Calculated properties

Formula; Space group; Functional; Formation energy [eV per atom]
BaC3F; P-3m1; DFT (r2SCAN); -1.3
BS; C2/m; optB86b-vdW; -0.5
Ba₂AgCd₂V₃O₁₂; I4₁/acd, #142; DFT (r2SCAN); -2.4
Al3AsSe3; R3m; r²SCAN+rVV10; -0.8
DyIr₃Be₂; P6/mmm, #191; DFT (r2SCAN); -0.7
Pb₄Bi₃; I4̄3d, #220; r²SCAN+rVV10; 0.0
Po₂Te; P3̄m1, #164; DFT (r2SCAN); 0.0
Sn₂AsTe; R3̄m, #166; DFT (r2SCAN); -0.1